DFT results

1. As8O13 in Pmn21, orthorhombic: r2SCAN+D4 atomic volume 15.9 Å³ per atom
2. Li3NiF4 in I4/mmm: r2SCAN+U atomic volume 9.3 Å³ per atom